Simulation summary

GeSiO4 (Cmmm), applied [001]–[010] shear of +1.5% | LDA | wavenumber of the lowest-lying optical phonon at the Brillouin zone centre (negative if imaginary): 181.4 cm⁻¹ | average high-frequency dielectric constant: 3.842 | long-wavelength refractive index n_∞ averaged over polarisation directions: 1.960
AlScY6N8 (C2/m) | PBE (remark: doubtful: it includes the strain energy of another functional's geometry) | E_f: -1.57 eV atom⁻¹